Computed values

| crystal | case | method | remark | result |
|---|---|---|---|---|
| α-cristobalite SiO2(101) with 4.9 single silanols per nm² | band of the Si-O stretch of OH bonded to Si (mixed with the motion of the slab's own bonds; bend of OH bonded to Si; the higher in wavenumber of 2 such; 5 modes per cell) at the reacting site after the step O-H* + HfCp2Cl2 → O-Hf(C5H5)2Cl* + HCl, 1.6 nm² cell | DFT (PBEsol) | not checked against measurements; the product may have lower forms | infrared intensity I⊥ (per cell, field perpendicular to the surface plane) 160 km/mol |
| hydroxylated (-111) face of monoclinic-phase HfO2 bearing 2.3 terminal and 2.3 bridging OH groups per square nanometer | C atom (in C6H16HfN2; bonded to 3 H and N; C-N 1.47 Å) of the adsorbed product of the step O-H* + O-Hf(NEtMe)3* → (O)2Hf(NEtMe)2* + HNEtMe (earlier: Hf(NEtMe)4 binds at O-H and loses NEtMe as HNEtMe), coverage 0.76 per nm² | r2SCAN ΔSCF on r2SCAN+rVV10 geometries | not checked against measurements; the product may have lower forms | carbon 1s core-electron binding-energy shift relative to C bonded to 3 H and N in gaseous Hf(NEtMe)4, averaged over 4 such atoms -1.01 eV; initial-state C 1s binding energy shift vs. C bonded to 3 H and N in gas-phase Hf(NEtMe)4, mean of 4 such atoms -0.05 eV; final-state part of the C 1s binding-energy shift vs. the mean of 4 C atoms bonded to 3 H and N in gas-phase Hf(NEtMe)4 -0.96 eV |